Calculated properties

WC run on Ta3Pt4 [I4/mmm] finished: electronic density of states near the Fermi level (within about 0.2 eV) = 0.480 states/eV per atom
BEEF-vdW run on Hf4 Nb1 Zn5 [P4/mmm, no. 123], (101) facet, slab thickness = 9.8 Å finished: electronic density of states near the Fermi level (within about 0.2 eV) = 0.927 states/eV per atom
PBEsol run on As2 Ca1 Co4, (100)-oriented slab, ~14 Å thick, indexed on the ordered crystal's axes, outermost As replaced by Sb finished: electronic density of states near the Fermi level (within about 0.2 eV) = 1.059 states/eV per atom, spin polarization ratio near the Fermi energy = -12.82 %, largest atomic spin magnetic moment = 1.411 Bohr magnetons
HSEsol run on Au1 Sc1 Sn1 [P6_3mc, no. 186], (10-10) facet, slab thickness = 7.8 Å finished: electronic density of states near the Fermi level (within about 0.2 eV) = 0.426 states/eV per atom
r2SCAN run on GdSi [Pnma], (010) surface, 5.8 Å film finished: electronic density of states near the Fermi level (within about 0.2 eV) = 0.464 states/eV per atom, spin polarization ratio near the Fermi energy = 62.20 %, largest atomic spin magnetic moment = 7.317 Bohr magnetons
r2SCAN run on Co1 Rh1 Si2 Sr1 [I-4m2, no. 119], (100) facet, slab thickness = 4.0 Å finished: electronic density of states near the Fermi level (within about 0.2 eV) = 0.701 states/eV per atom
LDA run on Fe2NiAs [I4/mmm], (100) surface, 7.0 Å film finished: electronic density of states near the Fermi level (within about 0.2 eV) = 0.740 states/eV per atom, largest atomic spin magnetic moment = 3.023 Bohr magnetons
vdW-DF-C09 run on Ru5 Si4 Ta1 [P4/mmm, no. 123], (110) facet, slab thickness = 6.2 Å finished: electronic density of states near the Fermi level (within about 0.2 eV) = 0.487 states/eV per atom
PBEsol run on Ru1 Ta5 [Cmmm, no. 65], (010) facet, slab thickness = 20.5 Å finished: electronic density of states near the Fermi level (within about 0.2 eV) = 0.862 states/eV per atom
HSE06 run on Ag1 Ru5 Y6, (001)-oriented slab, ~7 Å thick ({110} of the parent cubic lattice) finished: electronic density of states near the Fermi level (within about 0.2 eV) = 0.646 states/eV per atom
r2SCAN+D3(BJ)-ATM run on D019 WIr3 [P6_3/mmc, no. 194], (10-10) facet, slab thickness = 14.3 Å (remark: doubtful) finished: electronic density of states near the Fermi level (within about 0.2 eV) = 0.674 states/eV per atom
HISS run on Nb2 Ru5 Ti3 [P4/mmm, no. 123] finished: electronic density of states near the Fermi level (within about 0.2 eV) = 0.251 states/eV per atom
HSE06 run on Cs2PdAuO4 [Amm2], (010) surface, 7.8 Å film finished: electronic density of states near the Fermi level (within about 0.2 eV) = 0.288 states/eV per atom
r2SCAN run on La2In [Pnma], (010) surface, 5.5 Å film finished: electronic density of states near the Fermi level (within about 0.2 eV) = 1.399 states/eV per atom
r2SCAN run on Au1 Mg1 Zn2 [I-4m2, no. 119] finished: electronic density of states near the Fermi level (within about 0.2 eV) = 0.231 states/eV per atom, mean Fermi velocity ⟨vF⟩ = 11.43 10⁵ m/s
HISS run on Ag1 Ni3 Sn3 [Cm, no. 8], (010) facet, slab thickness = 8.2 Å finished: electronic density of states near the Fermi level (within about 0.2 eV) = 0.369 states/eV per atom
mBEEF run on Ag8 In1 [I4/mmm, no. 139], (100) facet, slab thickness = 17.3 Å (remark: doubtful) finished: electronic density of states near the Fermi level (within about 0.2 eV) = 0.252 states/eV per atom
HSE06 run on As1 Ni1 Sb1 [Pmn2_1, no. 31], (010) facet, slab thickness = 9.8 Å finished: electronic density of states near the Fermi level (within about 0.2 eV) = 0.201 states/eV per atom
vdW-DF3-opt2 run on C1 P1 Zr3 [Cmcm, no. 63] finished: electronic density of states near the Fermi level (within about 0.2 eV) = 0.424 states/eV per atom
HSE06 run on In1 Sn1 [I4_1/amd, no. 141], (110) facet, slab thickness = 8.6 Å (remark: doubtful) finished: electronic density of states near the Fermi level (within about 0.2 eV) = 0.435 states/eV per atom
r2SCAN+SOC run on Ba1 Sr2 Zn1 [P4mm, no. 99], (110) facet, slab thickness = 11.4 Å (remark: doubtful) finished: electronic density of states near the Fermi level (within about 0.2 eV) = 1.233 states/eV per atom
LDA run on Au3 Ga1 Mg4 [P4/mmm, no. 123] finished: electronic density of states near the Fermi level (within about 0.2 eV) = 0.265 states/eV per atom
r2SCAN run on Ni1 Pt5 [P-62m, no. 189], (10-10) facet, slab thickness = 16.3 Å finished: electronic density of states near the Fermi level (within about 0.2 eV) = 1.143 states/eV per atom, spin polarization ratio near the Fermi energy = -26.11 %, largest atomic spin magnetic moment = 1.232 Bohr magnetons
HSE06 run on Pb2 Pt1 [I4/mcm, no. 140] finished: electronic density of states near the Fermi level (within about 0.2 eV) = 0.418 states/eV per atom
BLYP run on Fe1 Pd3 [I4/mmm, no. 139], (100) facet, slab thickness = 5.8 Å finished: electronic density of states near the Fermi level (within about 0.2 eV) = 0.973 states/eV per atom, spin polarization ratio near the Fermi energy = -58.01 %, largest atomic spin magnetic moment = 3.403 Bohr magnetons
PBEsol run on Ag2 Au2 Mg3 [R-3m, no. 166], (10-11) facet, slab thickness = 11.7 Å finished: electronic density of states near the Fermi level (within about 0.2 eV) = 0.355 states/eV per atom
PBEsol run on ZrRhCuSi2 [I-4m2], (100) surface, 3.7 Å film finished: electronic density of states near the Fermi level (within about 0.2 eV) = 0.748 states/eV per atom
HISS run on TaMo2 [P4/mmm] finished: electronic density of states near the Fermi level (within about 0.2 eV) = 0.382 states/eV per atom
r2SCAN run on Ti2In [Cmcm], (010) surface, 14.4 Å film finished: electronic density of states near the Fermi level (within about 0.2 eV) = 1.163 states/eV per atom
PBEsol run on Co4 Fe1, (0001)-oriented slab, ~8 Å thick ({111} of the parent cubic lattice) finished: electronic density of states near the Fermi level (within about 0.2 eV) = 1.085 states/eV per atom, spin polarization ratio near the Fermi energy = -70.47 %, largest atomic spin magnetic moment = 2.617 Bohr magnetons
r2SCAN run on Mg1 Sc4 Y1 [P4/mmm, no. 123], (110) facet, slab thickness = 9.4 Å finished: electronic density of states near the Fermi level (within about 0.2 eV) = 1.768 states/eV per atom
PBEsol run on Ga3 Ni1 Sn2 Y3 [P-62m, no. 189], (10-10) facet, slab thickness = 6.2 Å finished: electronic density of states near the Fermi level (within about 0.2 eV) = 0.554 states/eV per atom